First-principles data

When the (100) surface of MnCr2WO8 (Cmmm) (9.5 Å film) is calculated with PBEsol (remark: not the ground state), the total magnetic moment per atom is 0.72 Bohr magnetons per atom.